compound & symmetry & method & ΔE$_{f}$ [eV per atom] \\
\hline
Zr$_{3}$Ru & Immm, orthorhombic & r²SCAN & -0.3 \\